Computed values

Q: What does r2SCAN meta-GGA give for ScGa2AlN4 [Amm2] (-0.75% uniaxial strain along [100])?
A: The energy relative to the unstrained cell is 0.574 meV/atom and the uniaxial stress, positive in tension is -1.942 GPa.

Task: estimate the DFT-LDA result for YAgS₂ (yttrium silver sulfide) [#113].
Answer: volume 20.4 Å³/atom

Q: What does r2SCAN meta-GGA give for SnBiF5 [C2/c]?
A: The lowest optical phonon at the zone centre (negative if imaginary) is -85.11 cm⁻¹, the mean electronic relative permittivity is 2.902 and the long-wavelength refractive index (mean over directions) is 1.704.

Q: What does DFT (PBEsol) give for NiAlP [F-43m] (remark: without LO-TO splitting)?
A: The highest zone-center phonon is 320 cm-1.